LDA predicts that a Si atom occupying a C lattice site (site 1 of 2) in Ti2CN [P-1, no. 2] (1 in 6) has a density of states within about 0.4 eV of the Fermi level of 0.347 states/eV per atom.
rSCAN predicts that InVTi [I4mm, no. 107] has a density of states within about 0.4 eV of the Fermi level of 0.593 states/eV per atom, a spin polarisation near the Fermi level of -33.46 % and a largest spin moment on one atom of 1.783 μB.
r2SCAN+SOC gives Hf substituting for Sc in ScCu2Al3 [P6/mmm] (11.1% Hf) a density of states within about 0.4 eV of the Fermi level of 0.288 states/eV per atom.
r2SCAN+SOC predicts that S substituting for C in V2GaC [P63/mmc] (1 in 8) has a density of states within about 0.4 eV of the Fermi level of 0.601 states/eV per atom.
rev-vdW-DF2 gives Al2Ti [P63/mmc, no. 194] a density of states within about 0.4 eV of the Fermi level of 0.508 states/eV per atom.
OFR2 gives a Ba atom occupying a Sr lattice site in Pd2PtSrAs [C2/m, no. 12] (1 in 6) a density of states within about 0.4 eV of the Fermi level of 0.466 states/eV per atom.
PBEsol gives ZnAl5Fe8Ge2 [I4mm, no. 107] (far pair) (remark: doubtful: it relaxed to a cell whose proportions differ from the given one's by over 8%) a density of states within about 0.4 eV of the Fermi level of 1.017 states/eV per atom, a spin polarisation near the Fermi level of -45.04 %, a net spin moment of the cell of 8.955 μB, a largest spin moment on one atom of 1.072 μB and an interaction energy of the pair (negative for attraction) of -0.076 eV.
rev-vdW-DF2 gives H substituting for N (site 4 of 4) in Hf3Ti4N7 [R-3m] (14.3% H) a density of states within about 0.4 eV of the Fermi level of 0.401 states/eV per atom.
LDA predicts that a Cu atom occupying a Pd lattice site in Sn4Pd2Sb [R-3m, no. 166] (1 in 8) has a density of states within about 0.4 eV of the Fermi level of 0.463 states/eV per atom.
PBEsol predicts that a Sn atom occupying a Ta lattice site in MnNbTaB4 [Imm2, no. 44] (1 in 5) has a density of states within about 0.4 eV of the Fermi level of 0.327 states/eV per atom, a spin polarisation near the Fermi level of 0.62 %, a net spin moment of the cell of 10.18 μB and a largest spin moment on one atom of 2.065 μB.
HSE06 gives a Hf atom occupying a Pu lattice site in RuPuB4 [Cmmm, no. 65] (1 in 4) (remark: not the ground state) a density of states within about 0.4 eV of the Fermi level of 0.140 states/eV per atom, a spin polarisation near the Fermi level of -11.71 %, a net spin moment of the cell of 14.67 μB and a largest spin moment on one atom of 4.347 μB.
HSE06 gives a neutral S-on-Pt antisite (site 4 of 4) in Pt4SSe5Te2 [P1] (24-atom cell) a density of states within about 0.4 eV of the Fermi level of 0.165 states/eV per atom.
r²SCAN gives a Si atom occupying an Al lattice site (site 1 of 3) in Al3Ag4 [I4mm, no. 107] (1 in 15) (remark: doubtful) a density of states within about 0.4 eV of the Fermi level of 0.314 states/eV per atom.
HISS gives In4Ni4Ca3 [I-43m, no. 217] a density of states within about 0.4 eV of the Fermi level of 0.409 states/eV per atom.
HSE06 predicts that Mg3Ag2Ga4Al2 [P-3m1] has a density of states within about 0.4 eV of the Fermi level of 0.243 states/eV per atom.
r²SCAN gives a neutral Sn interstitial in Pt9Sn2Sb [P4/mmm] (24-atom cell) a density of states within about 0.4 eV of the Fermi level of 0.538 states/eV per atom.
r²SCAN gives a Zn atom occupying a Ni lattice site (site 1 of 6) in AlCu7Ni6 [Amm2, no. 38] (16.7% Zn) a density of states within about 0.4 eV of the Fermi level of 0.697 states/eV per atom, a spin polarisation near the Fermi level of -40.12 %, a net spin moment of the cell of 1.871 μB and a largest spin moment on one atom of 0.550 μB.
BEEF-vdW predicts that In substituting for Al (site 1 of 3) in TiAl5 [C2/m] (1 in 30) has a density of states within about 0.4 eV of the Fermi level of 0.644 states/eV per atom.
HSEsol gives the neutral N self-interstitial in W3TiN4 [Imm2, no. 44] (32-atom cell) a density of states within about 0.4 eV of the Fermi level of 0.276 states/eV per atom.
LDA gives Rh substituting for Ir in Y4IrIn [F-43m] (1 in 4) a density of states within about 0.4 eV of the Fermi level of 0.882 states/eV per atom.
LDA gives a neutral missing Al atom (site 4 of 4) in Al7Ag [P4/mmm, no. 123] (32-atom cell) a density of states within about 0.4 eV of the Fermi level of 0.382 states/eV per atom.
BLYP predicts that a neutral missing P atom in PtCaP [P213, no. 198] (24-atom cell) (remark: doubtful: the average over energy may be far from the value at the Fermi level itself, and can even change the other way) has a density of states within about 0.4 eV of the Fermi level of 0.444 states/eV per atom.
PBEsol+SOC predicts that FeCoNi3Pt3 [C2/m] has a density of states within about 0.4 eV of the Fermi level of 1.214 states/eV per atom, a largest spin moment on one atom of 3.007 μB and a largest orbital moment on one atom, in size of 0.105 μB.
HSE06+D3(BJ) gives a neutral H interstitial defect in PdF5 [C2/c, no. 15] (36-atom cell) a density of states within about 0.4 eV of the Fermi level of 0.378 states/eV per atom.
HSE06 gives an O atom occupying a N lattice site (next to 3 Mo and 3 Ti) in RuMo2TiN4 [P-3m1, no. 164] (1 in 16) (remark: doubtful: the cells may differ in a second way, such as a distortion that only some of them made, so their differences needn't come from the stated change) a density of states within about 0.4 eV of the Fermi level of 0.346 states/eV per atom.
PBEsol predicts that Co3Rh3W2 [P-6m2, no. 187] has a density of states within about 0.4 eV of the Fermi level of 0.750 states/eV per atom, a spin polarisation near the Fermi level of -4.19 % and a largest spin moment on one atom of 0.550 μB.
PBEsol gives a Mg atom occupying an In lattice site in In3Ti2Hf3 [P63/mcm, no. 193] (8.33% Mg) a density of states within about 0.4 eV of the Fermi level of 1.117 states/eV per atom.
r²SCAN gives a neutral Ir antisite on the Ru site in Ir3Ru [Pm-3m, no. 221] (32-atom cell) a density of states within about 0.4 eV of the Fermi level of 0.862 states/eV per atom.
N12 predicts that a neutral C antisite on the Si site (next to 4 Si) in Sn3Si4C3 [Cm, no. 8] (30-atom cell) has a density of states within about 0.4 eV of the Fermi level of 0.230 states/eV per atom.
HSE06 predicts that a Fe atom occupying an Ir lattice site in Zn3AuRhIrZr3 [P3, no. 143] (1 in 6) has a density of states within about 0.4 eV of the Fermi level of 0.514 states/eV per atom.
HISS gives an Au atom occupying a Pt lattice site (site 1 of 4) in ZnPt7Ca2P3 [I-4m2, no. 119] (1 in 14) a density of states within about 0.4 eV of the Fermi level of 0.231 states/eV per atom.
BEEF-vdW gives a neutral missing Sb atom (site 1 of 3) in Ni3PtSr2Sb4 [P-4m2, no. 115] (30-atom cell) a density of states within about 0.4 eV of the Fermi level of 0.591 states/eV per atom.